DFT results

Q: What does r²SCAN give for the 193Ir Mössbauer spectrum of SrRhIrP2 (P3221, trigonal)?
A: The quadrupole splitting (Ir) is 2.45 mm/s, the field gradient Vzz (Ir) is 15.2 ×10²¹ V/m² and the field gradient's asymmetry (Ir) is 0.51.

Task: estimate the r²SCAN result for the 193Ir Mössbauer spectrum of La8Ir3PtAu4 (R-3m, rhombohedral).
Answer: quadrupole splitting (Ir) -0.86 mm/s, field gradient Vzz (Ir) -5.61 ×10²¹ V/m² and field gradient's asymmetry (Ir) 0.01

Task: estimate the r2SCAN+rVV10 result for the 193Ir Mössbauer spectrum of PtIr2(NH3)10Cl10 (C2/m, monoclinic).
Answer: quadrupole splitting (Ir) 1.73 mm/s, field gradient Vzz (Ir) 11.2 ×10²¹ V/m² and field gradient's asymmetry (Ir) 0.04

Q: What does r²SCAN give for the 197Au Mössbauer spectrum of Ba7Au2N2 (C2/m)?
A: The quadrupole splitting (Au) is -0.94 mm/s, the field gradient Vzz (Au) is -8.83 ×10²¹ V/m² and the field gradient's asymmetry (Au) is 0.12.

Task: estimate the r²SCAN result for the 197Au Mössbauer spectrum of CaAuInGa (C2/m).
Answer: quadrupole splitting (Au) -1.01 mm/s, field gradient Vzz (Au) -8.33 ×10²¹ V/m² and field gradient's asymmetry (Au) 0.94

Q: What does r²SCAN give for the 197Au Mössbauer spectrum of Ca4Pd3Au (P4/mmm, tetragonal)?
A: The quadrupole splitting (Au) is -0.02 mm/s, the field gradient Vzz (Au) is -0.23 ×10²¹ V/m² and the field gradient's asymmetry (Au) is 0.00.

Task: estimate the r²SCAN result for the 197Au Mössbauer spectrum of Pt2AuZn3 (P4/mmm, tetragonal).
Answer: quadrupole splitting (Au) 1.17 mm/s, field gradient Vzz (Au) 11.1 ×10²¹ V/m² and field gradient's asymmetry (Au) 0.00

Task: estimate the r²SCAN result for the 193Ir Mössbauer spectrum of Ca2TiIr3 (P63/mmc).
Answer: quadrupole splitting (Ir) 5.87 mm/s, field gradient Vzz (Ir) 37.0 ×10²¹ V/m² and field gradient's asymmetry (Ir) 0.41

Q: What does r2SCAN+rVV10 give for the 197Au Mössbauer spectrum of Ca3Au2Bi3 (Cmcm)?
A: The quadrupole splitting (Au) is 1.80 mm/s, the field gradient Vzz (Au) is 16.7 ×10²¹ V/m² and the field gradient's asymmetry (Au) is 0.35.

Q: What does r²SCAN give for the 193Ir Mössbauer spectrum of MgZr2Ir2 (P4/mbm, tetragonal)?
A: The quadrupole splitting (Ir) is 1.54 mm/s, the field gradient Vzz (Ir) is 10.0 ×10²¹ V/m² and the field gradient's asymmetry (Ir) is 0.08.

Q: What does r²SCAN give for the 197Au Mössbauer spectrum of Ca2AgAu6 (P-3m1, trigonal)?
A: The quadrupole splitting (Au) is -1.83 mm/s, the field gradient Vzz (Au) is -16.4 ×10²¹ V/m² and the field gradient's asymmetry (Au) is 0.56.

Q: What does r²SCAN give for the 197Au Mössbauer spectrum of Ca2PtAuAl4 (Amm2)?
A: The quadrupole splitting (Au) is -1.09 mm/s, the field gradient Vzz (Au) is -9.55 ×10²¹ V/m² and the field gradient's asymmetry (Au) is 0.71.